crystal & space group & functional & result \\
\hline
ScGa3O6 & R-3 & r2SCAN meta-GGA & shear modulus 92 GPa; Young's modulus 242 GPa \\
Ba18Y11BiMo6O54 & P-1 & HSE06 hybrid DFT & computed band gap 0.97 eV \\
NaLiSn2N2 & Pmc21 & HSE06 hybrid DFT & computed least direct gap 2.25 eV \\
RbHfTi2N4 & P21/m & r2SCAN meta-GGA & volume 12.4 Å³/atom \\
Cu8As3Se & Pmma & r2SCAN meta-GGA & volume 14.2 Å³/atom \\
Cs4Sc3O6 & P-31m & r2SCAN meta-GGA & shear modulus 10 GPa; Young's modulus 28 GPa \\
Hg2Ta2O7 & C2/c & r2SCAN meta-GGA & magnetic moment 0.00 μB/atom \\
Mg4TeSe3 & Pm-3m & r2SCAN+rVV10 & formation energy -1.31 eV/atom \\